Calculated properties

Task: estimate the HSE06 result for Sr on Hf's site next to a vacancy of O in monoclinic HfO2 (P21/c) (on the O site with 3 Hf neighbours at a mean 2.08 Å, net spin 0 μB at charge +2 and 1 μB at charge +1, in a metastable form at charge +2) (remark: may be a broken-symmetry spin state; one charge is never the lowest (negative U); such values missed their lab check).
Answer: reorganization energy in charge state +1, from the optimized geometry of charge state +2 1.25 eV

Q: What does r²SCAN give for a defect pair of a chlorine dopant on a carbon site and a vanadium dopant on a silicon site in 4H-SiC (on the quasi-cubic site of C and the quasi-cubic site of Si, net spin 3 μB at charge +1 and 2 μB at charge 0) (remark: the spin is unsure; such values missed their lab check)?
A: The reorganization energy in charge state +1, from the optimized geometry of charge state 0 is 0.40 eV, the S (q = +1, from the q = 0 geometry) is 7.2, the effective phonon energy ħΩ in charge state +1, along the +1/0 configuration coordinate is 47 meV, the reorganization energy in charge state 0, from the optimized geometry of charge state +1 is 0.23 eV, the S (q = 0, from the q = +1 geometry) is 4.0 and the effective phonon energy ħΩ in charge state 0, along the +1/0 configuration coordinate is 44 meV.

Task: estimate the r²SCAN result for Te on O's site in α-Al2O3 (R-3c) (net spin 0 μB at charge +2 and 1 μB at charge +1) (remark: such values missed their lab check).
Answer: reorganization energy in charge state +2, from the optimized geometry of charge state +1 1.54 eV, S (q = +2, from the q = +1 geometry) 29, effective phonon energy ħΩ in charge state +2, along the +2/+1 configuration coordinate 45 meV, reorganization energy in charge state +1, from the optimized geometry of charge state +2 1.76 eV, S (q = +1, from the q = +2 geometry) 37 and effective phonon energy ħΩ in charge state +1, along the +2/+1 configuration coordinate 40 meV

Q: What does r²SCAN give for Sn on Si's site next to a vacancy of Si in α-quartz SiO2 (P3221) (net spin 0 μB at charge -2 and 1 μB at charge -3) (remark: the same atoms are lower as another defect; a lower electronic state was found; it has rearranged away from the named sites; one charge is never the lowest (negative U); an unsure charge correction; from an extrapolated curve; such values missed their lab check)?
A: The reorganization energy in charge state -3, from the optimized geometry of charge state -2 is 3.39 eV.